compound & space group & system & method & result \\
\hline
Ti$_{3}$N$_{4}$ & R$\bar{3}$m, #166 & - & r²SCAN & mean atomic volume 9.9 Å³/atom \\
MgGeP$_{2}$ & I$\bar{4}$2d, #122 & biaxial ε$_{∥}$ = -2%, (100) plane & HSE & lowest zone-center optical phonon frequency (negative if imaginary) 110.4 cm-1 \\